Formula & Space group & Case & Functional & Remark & Result \\
\hline
YSc2GaN4 & #6 & Mg-for-Sc substitution (MgSc) (site 2 of 2), 1 out of 8 & PBEsol & doubtful & net μ_spin per cell 0.319 μB; maximum local spin moment 0.049 μB \\
Cs4CdZnPb2 & #12 & neutral Zn monovacancy (VZn), 32-atom supercell & LDA & - & net μ_spin per cell 0.001 μB; maximum local spin moment 0.000 μB \\
CdFe2O4 & #141 & neutral Fe monovacancy (VFe), 28-atom supercell & TPSS & doubtful: the run may have ended in a false, metastable or unconverged electronic or spin state & net μ_spin per cell 4 μB; maximum local spin moment 3.860 μB \\
Cr2Se2ClI & Pmm2 & S substituting for I, 1 in 4 & LDA & - & net μ_spin per cell 23 μB; maximum local spin moment 2.964 μB \\
AuAlClBr3 & - & Se-for-Br substitution (SeBr) (site 2 of 3) in a sheet, 1 out of 18 & TASK & - & net μ_spin per cell 1 μB; maximum local spin moment 0.427 μB \\
LiBrF4 & #82 & S-for-Br substitution (SBr), doped with 12.5% sulfur & PBEsol & - & net μ_spin per cell 1 μB; maximum local spin moment 0.337 μB \\
orthorhombic MgSiN2 & #33 & Ge-for-N substitution (GeN) (site 2 of 2), 1 out of 16 & mBJ & - & net μ_spin per cell 1 μB; maximum local spin moment 0.387 μB \\
Mg2InVO6 & R3 & neutral V vacancy, 40-atom cell & r2SCAN+SOC & - & net μ_spin per cell 5 μB; maximum local spin moment 0.657 μB; maximum magnitude of the site-projected orbital moment 0.003 μB \\
MoVTe4 & P-3m1 & Al substituting for V, 1 in 6 & r²SCAN & doubtful: the moment doesn't fit the electron count, so bands are partly filled on this k-mesh & net μ_spin per cell 5.875 μB; maximum local spin moment 1.556 μB \\
RbVP2S7 & C2 & Br substituting for S (site 2 of 4), 1 in 28 & PBEsol & - & net μ_spin per cell 9 μB; maximum local spin moment 1.885 μB \\
BaBF5 & Pmn21 & Ge substituting for B, 1 in 4 & r2SCAN+rVV10 & - & net μ_spin per cell 1 μB; maximum local spin moment 0.389 μB \\
BaCaZnS3 & #63 & neutral Ca monovacancy (VCa), 36-atom supercell & r²SCAN & doubtful: the moment doesn't fit the electron count, so bands are partly filled on this k-mesh & net μ_spin per cell 1.501 μB; maximum local spin moment 0.176 μB \\
InSbSe3 & - & Ti-for-In substitution (TiIn) in a sheet, 1 out of 4 & TPSS & doubtful: the moment doesn't fit the electron count, so bands are partly filled on this k-mesh & net μ_spin per cell 0.778 μB; maximum local spin moment 0.579 μB \\
CdIn2O4 & #141 & Te-for-Cd substitution (TeCd), 1 out of 4 & TASK & - & net μ_spin per cell 0.000 μB; maximum local spin moment 0.002 μB \\
M-YTaO4 & #15 & Sn-for-Ta substitution (SnTa), 1 out of 4 & PBEsol & - & net μ_spin per cell 1 μB; maximum local spin moment 0.208 μB \\
L21 FeCo2Ga & - & Mn-for-Fe substitution (MnFe), 1 out of 8 & PBEsol & doubtful & net μ_spin per cell 39.2 μB \\
ilmenite CdSnO3 & - & Rh-for-Sn substitution (RhSn), 1 out of 8 & BEEF-vdW & - & net μ_spin per cell 0.999 μB; maximum local spin moment 0.579 μB \\
Ga7AlP4As4 & R3m & neutral As vacancy (site 3 of 4), 48-atom cell & SCAN & doubtful & net μ_spin per cell 0.999 μB \\
Sr2SnO4 & #138 & Lu-for-Sn substitution (LuSn), 1 out of 4 & LAK & - & net μ_spin per cell 1 μB; maximum local spin moment 0.245 μB \\
Ba2ZrTiN4 & #99 & C-for-N substitution (CN) (next to 1 Zr), 1 out of 16 & r²SCAN & doubtful & net μ_spin per cell 1 μB \\
In2TeS4 & #87 & neutral Te monovacancy (VTe), 28-atom supercell & HLE17 & doubtful: the moment doesn't fit the electron count, so bands are partly filled on this k-mesh & net μ_spin per cell 0.984 μB; maximum local spin moment 0.255 μB \\
LiAgPb2Cl6 & #146 & S-for-Cl substitution (SCl) (site 2 of 2), 1 out of 18 & N12 & - & net μ_spin per cell 1 μB; maximum local spin moment 0.306 μB \\
AlTiTaO6 & #102 & neutral Ta-on-Al antisite (TaAl), 36-atom supercell & TM & - & net μ_spin per cell 0.000 μB; maximum local spin moment 0.001 μB \\
TiMnRuAl & #216 & Mo-for-Mn substitution (MoMn), 1 out of 8 & PBEsol & doubtful & net μ_spin per cell 16.23 μB \\
ZrS3 & #11 & Pb-for-Zr substitution (PbZr), 1 out of 8 & TASK & - & net μ_spin per cell 2 μB; maximum local spin moment 0.235 μB \\
RuAl2 & #139 & vanadium-for-Al substitution, 1 out of 18 & BEEF-vdW & doubtful: the moment doesn't fit the electron count, so bands are partly filled on this k-mesh & net μ_spin per cell 2.296 μB; maximum local spin moment 1.419 μB \\
WMo3 & #225 & Fe-for-Mo substitution (FeMo) (next to 4 Mo and 4 W), doped with 16.7% iron & r2SCAN+SOC & doubtful: the moment doesn't fit the electron count, so bands are partly filled on this k-mesh & net μ_spin per cell 2.377 μB; maximum local spin moment 2.647 μB; maximum magnitude of the site-projected orbital moment 0.104 μB \\
InGa3P2As2 & #160 & Sn-for-As substitution (SnAs) (site 1 of 4), 1 out of 12 & r²SCAN & doubtful & net μ_spin per cell 0.177 μB; maximum local spin moment 0.017 μB \\
Sn3Si3N8 & #5 & neutral Sn monovacancy (VSn) (site 2 of 2), 28-atom supercell & mBEEF & - & net μ_spin per cell 4 μB; maximum local spin moment 0.593 μB \\
Mg2LaNbN4 & #31 & S-for-N substitution (SN) (site 3 of 3), 1 out of 16 & PBEsol & - & net μ_spin per cell 0.933 μB; maximum local spin moment 0.173 μB \\
AgAlSiO4 & I-4 & Sn substituting for Al, 1 in 5 & LAK & - & net μ_spin per cell 0.969 μB; maximum local spin moment 0.207 μB \\
OsO2Cl2 & - & I-for-Cl substitution (ICl) in a sheet, 1 out of 8 & HSE06 & doubtful: the cells may be in different spin or electronic states, so their differences needn't come from the stated change & net μ_spin per cell 7.5 μB \\